| crystal | symmetry | functional | ρel-ph (T = 300 K, lowest-resistivity direction) [μΩ·cm] | electrical resistivity anisotropy ratio (max/min) | ρph(77 K) from Ziman's resistivity formula [μΩ·cm] | temperature coefficient of the phonon-limited resistivity at 300 K [% per K] | electron momentum relaxation time at 300 K (Drude model) [fs] | DFT-PBEsol intraband plasma frequency [eV] |
|---|---|---|---|---|---|---|---|---|
| Pd₂CdZn | P4/mmm, #123 | PBEsol | 2.42 | 1.76 | 0.62 | 0.35 | 29.6 | 6.97 |